First-principles data

Q: What does r²SCAN+D3(BJ) give for tin incorporated on the gallium sublattice (site 1 of 3) in ordered In₀.₂₅Ga₀.₇₅Se₀.₇₅S₀.₂₅ in P3m1, no. 156 (1 in 12)?
A: The unit-cell parameter a is 3.810 Å, the mean distance between the dopant and its 4 nearest neighbours is 2.663 Å and the change in average atomic volume is 2.200 %.

Task: estimate the DFT-PBEsol result for PtLaSb in F4̄3m, no. 216.
Answer: unit-cell parameter a 6.765 Å, theoretical density 9.776 g/cm³, average nearest-neighbour interatomic distance 2.929 Å and average distance between Sb and its 4 nearest neighbours 2.929 Å

Q: What does DFT-r2SCAN give for bismuth incorporated on the silicon sublattice (site 4 of 4) in IrTi₃Si₄ in Pm, no. 6 (25% Bi)?
A: The unit-cell parameter a is 4.986 Å, the b-axis lattice constant is 3.746 Å, the cell parameter along the c axis is 7.174 Å, the mean distance between the dopant and its 9 nearest neighbours is 2.930 Å and the change in average atomic volume is 15.36 %.

Task: estimate the DFT-PBE result for PbSnSi₂Ge₄ in I4̄, no. 82.
Answer: unit-cell parameter a 5.961 Å and cell parameter along the c axis 11.79 Å

Q: What does r²SCAN+D3(BJ) give for ordered W₀.₅Mo₀.₅Se₂ in Pmma, no. 51?
A: The unit-cell parameter a is 13.04 Å, the b-axis lattice constant is 3.301 Å and the cell parameter along the c axis is 5.719 Å.

Q: What does DFT (LDA) give for bismuth incorporated on the silicon sublattice in fluorite-type nickel disilicide (6.25% Bi)?
A: The unit-cell parameter a is 5.463 Å, the mean distance between the dopant and its 4 nearest neighbours is 2.502 Å and the change in average atomic volume is 5.828 %.

Task: estimate the DFT-r2SCAN result for phosphorus incorporated on the boron sublattice in ThB₂C in R3̄m, no. 166 (1 in 12).
Answer: unit-cell parameter a 6.745 Å, cell parameter along the c axis 11.60 Å, average distance from the dopant atom to the nearest neighboring atom 1.689 Å and change in average atomic volume 2.712 %

Task: estimate the rev-vdW-DF2 result for bismuth incorporated on the tellurium sublattice (next to 3 Nb) in WNbTe₄ in P6̄m2, no. 187 (1 in 16).
Answer: unit-cell parameter a 3.559 Å, cell parameter along the c axis 14.23 Å, mean distance between the dopant and its 3 nearest neighbours 3.007 Å and change in average atomic volume 0.072 %

Q: What does DFT-r2SCAN give for Ge substituting for Ga (site 2 of 3) in Ga3AlO6 in R3 (8.33% Ge)?
A: The unit-cell parameter a is 4.950 Å, the cell parameter along the c axis is 13.38 Å, the mean distance between the dopant and its 6 nearest neighbours is 2.055 Å and the change in average atomic volume is 1.305 %.

Q: What does DFT-PBE give for Hf substituting for Ti (3-fold site) in Ti8C5 in R-3m (1 in 16)?
A: The unit-cell parameter a is 6.163 Å, the cell parameter along the c axis is 14.93 Å, the mean distance between the dopant and its 3 nearest neighbours is 2.222 Å and the change in average atomic volume is 1.273 %.

Q: What does DFT-PBE give for CrNbC2 in P-6m2?
A: The unit-cell parameter a is 2.903 Å, the cell parameter along the c axis is 5.476 Å, the theoretical density is 7.021 g/cm³, the average nearest-neighbour interatomic distance is 2.119 Å and the minimum distance between any two atoms is 2.072 Å.

Q: What does r²SCAN+D3(BJ) give for ordered SnPtS₃.₅Se₀.₅ in Cm, no. 8?
A: The unit-cell parameter a is 13.17 Å, the b-axis lattice constant is 3.617 Å, the cell parameter along the c axis is 12.47 Å, the theoretical density is 5.938 g/cm³, the average nearest-neighbour interatomic distance is 2.453 Å and the ∠(a, c) of the conventional cell is 118.8 °.

Task: estimate the PBE+D3(BJ) result for TaScSe₂Te₂ in P3m1, no. 156.
Answer: unit-cell parameter a 3.559 Å and cell parameter along the c axis 13.57 Å

Q: What does DFT-PBEsol give for lead incorporated on the gold sublattice in digold sulfide in Pn3̄m, no. 224 (1 in 16) (remark: doubtful: the cells may differ in a second way, such as a distortion that only some of them made, so their differences needn't come from the stated change)?
A: The unit-cell parameter a is 5.314 Å, the mean distance between the dopant and its 2 nearest neighbours is 2.857 Å and the change in average atomic volume is -0.266 %.

Task: estimate the r²SCAN+rVV10 result for antimony incorporated on the tellurium sublattice (next to 6 Ge) in Sc₂Ge₂Te₅ in P3̄m1, no. 164 (1 in 20).
Answer: unit-cell parameter a 4.149 Å, cell parameter along the c axis 17.12 Å, mean distance between the dopant and its 6 nearest neighbours 2.860 Å and change in average atomic volume -0.838 %

Q: What does DFT-r2SCAN give for hcp indium metal?
A: The unit-cell parameter a is 3.409 Å and the cell parameter along the c axis is 5.286 Å.